DFT results

perovskite CaTiO3 with 4 Nd for Ca and 4 Al for Ti in 8 formula units, one quasi-random cell, stress-free, space group P1 by r²SCAN+rVV10 (remark: not checked against measurements) → ⟨Al–X⟩ bond length 1.907 Å, shortest bond distance involving aluminum 1.875 Å, effective coordination number of Al 6, maximum Al displacement from the ideal position 0.04 Å, maximum O displacement from the ideal position 0.52 Å